DFT results

crystal	space group	method	density of states within about 0.4 eV of the Fermi level [states/eV per atom]
AgAl4	I4/m	optB88-vdW	0.363